Simulation summary

Substitutional nitrogen on the oxygen site paired with a missing oxygen atom (N_O–v_O) in wurtzite ZnO (P63mc) (defect charge of -1) was studied in r²SCAN (remark: such values missed their lab check, which had only other elements), where its initial-state ΔBE(Zn 2p) vs. defect-free crystal (single atom at r = 1.1 Å from defect center) equals 0.30 eV, its initial-state ΔBE(Zn 2p) vs. defect-free crystal (single atom at r = 1.9 Å from defect center) equals 0.51 eV, its initial-state contribution to the Zn 2p XPS binding-energy shift from the pristine crystal, averaged over 2 atoms 2.5 Å from the defect centre equals -0.60 eV, its initial-state contribution to the Zn 2p XPS binding-energy shift from the pristine crystal, averaged over 2 atoms 2.9 Å from the defect centre equals 0.67 eV and its initial-state ΔBE(Zn 2p) vs. defect-free crystal (single atom at r = 3.3 Å from defect center) equals -0.53 eV.